| Formula | System | Method | Remark | Result |
|---|---|---|---|---|
| cubic Y₂O₃ | N atom occupying an O lattice site paired with H at an interstitial site (N_O–Hᵢ), lowest-energy configuration for each charge state | DD-r2SCAN | not checked against measurements | P_min (q = 0), lowest principal value of the elastic dipole tensor Pij (P > 0 for expansion) 0.7 eV; P2 (q = 0), elastic dipole tensor eigenvalue with P1 ≤ P2 ≤ P3 (positive for expansion) 3.3 eV; highest principal component of the elastic dipole tensor, P_max (charge state 0, positive for expansion of the host) 6.7 eV |
| rearranged form of amorphous SiO2 with F | one impact of a neutral 25 eV Ar atom, normal impact, in-plane distance from the aim point 0.56 Å for F (depth 1.4 Å) and 0.92 Å for Si (depth 2.3 Å), sample at 0 K, depths referenced to the topmost host atom, negative outward | r2SCAN molecular dynamics | one trajectory, not a mean; a learned potential made the glass | instantaneous penetration depth of the projectile at 1.2 fs -1.81 angstrom; instantaneous penetration depth of the projectile at 7.1 fs -1.16 angstrom; instantaneous penetration depth of the projectile at 13.1 fs -0.52 angstrom; instantaneous penetration depth of the projectile at 19.8 fs 0.12 angstrom; instantaneous penetration depth of the projectile at 30.8 fs 0.70 angstrom; instantaneous penetration depth of the projectile at 48 fs 1.15 angstrom |
| zircon-type ZrSiO₄ | H at an interstitial site (Hᵢ), lowest-energy configuration for each charge state | DFT-r2SCAN | not checked against measurements | E(+/-) - E_VBM 3.85 eV; d(ET − EV)/dp, +1/-1 level 3 meV/GPa; d[EC − ε(+1/-1)]/dP 25 meV/GPa |
| glassy InGaZnO₄ | In atom (bonded to 6 O; 3.58 Å from the defect) at an O vacancy holding one H (charge +1; as H on metal; the missing O was bonded to 1 In, 2 Ga and 1 Zn; nearest metals Zn at 2.0 Å, Ga at 2.2 Å, In at 2.3 Å, Zn at 3.3 Å and Ga at 3.4 Å) | LAK on r2SCAN geometries | such values missed their lab check, which had only other elements; a learned potential made the glass; includes a lasting rearrangement of the glass | ¹¹⁵In NQCC (C_Q) -221 MHz |
| amorphous Al₂O₃ with 7.2 OH/nm² | reaction [C2H5O]* + Mo(NtBu)2(NMe2)2 → NMe2* + [C2H5O]Mo(NtBu)2(NMe2) (Mo(NtBu)2(NMe2)2 = bis(tert-butylimido)bis(dimethylamido)molybdenum) at a full inhibitor layer of ethanol (bound by EtOH + OH* → C2H5O* + H2O; 5.4 per nm²), 1.11 nm² surface unit cell | rev-vdW-DF2//r2SCAN+rVV10 | not checked against measurements; from a constrained structure, not a true saddle; one patch of a glass that a learned potential made; the constraint may raise the top; the products lie above the transition state; the slab has a lower form | ETS − E(separated reactants) 1.27 eV |
| reaction Ti(CH3CH(CH3)O)4* → Ti(CH3CH(CH3)O)3* + CH3CH(CH3)O* on Si-terminated C54-TiSi2(111) precovered with 17.6 Ti per nm² | 1.82 nm² surface supercell | r2SCAN+rVV10//rev-vdW-DF2 | the same calculation in rev-vdW-DF2 missed its lab check on clean surfaces' barriers; may include the slab's own magnetism; an adsorbed state may be short-lived; only an estimate, as no saddle converged | activation energy from the adsorbed reactant 0.17 eV |
| solid Ga(C11H24NOS)3 (C11H24NOS has SMILES CCN(CC)CC([O-])CSC(C)(C)C) | molecular solid, space group: P1̄, formula units per primitive cell: 2 | rev-vdW-DF2 | this method missed its lab check on differences between like compounds; this functional's sublimation energies depend on the pseudopotentials | magnitude of the static lattice energy (vibrations neglected) 213.2 kJ mol⁻¹; Δ_subH at 298 K (approximated by static Δ_subE − 2RT) 208.2 kJ mol⁻¹; cohesive energy of the crystal relative to unrelaxed molecules 225.1 kJ mol⁻¹; energy of the gas-phase optimised molecule relative to the isolated molecule in its crystal conformation -11.9 kJ mol⁻¹ |
| amorphous In-Zn mixed oxide with a molar In-to-Zn ratio of 1:2 | In atom (bonded to 6 O; 3.75 Å from the defect) at an O vacancy holding one H (charge -1; as H on metal; the missing O was bonded to 4 In; nearest metals In at 1.9 Å, In at 2.2 Å, In at 2.3 Å, In at 2.7 Å and Zn at 2.9 Å) | DFT-r2SCAN | such values missed their lab check, which had only other elements; a learned potential made the glass; it may ionize in a larger cell; metals trap two of the electrons, and in HSE06 such forms are almost never as stable as charge +1 | ¹¹⁵In NQCC (C_Q) -90 MHz; EFG asymmetry parameter η 0.23 |
| gaseous Y(iPr-fmd) | name: (N,N'-diisopropylformamidinato)yttrium | ωB97M-V//ωB97X-D3(BJ) | - | lowest-energy spin multiplicity 1 |
| gaseous GeF3 | name: trifluorogermyl radical | ωB97M-V without VV10//ωB97X-D3(BJ) | - | dipole moment 2.24 D |
| Ge–Zr pair (neutral atoms, isolated) | μ < 0 if Zr is δ−, lowest-energy electronic solution found | scalar-relativistic r2SCAN | - | dipole moment at a separation of 0.7 Å 4.33 D; dipole moment at a separation of 0.8 Å 4.66 D; dipole moment at a separation of 0.9 Å 4.78 D; dipole moment at a separation of 1 Å 4.71 D; dipole moment at a separation of 1.1 Å 4.56 D; dipole moment at a separation of 1.2 Å 4.39 D |
| the gas-phase dissociative ionization e⁻ + TaH2F3 → TaHF3 + H⁺ + 2 e⁻ | - | CCSD(T)//ωB97X-D3(BJ) | not checked against measurements | 0 K thermochemical threshold energy 16.43 eV |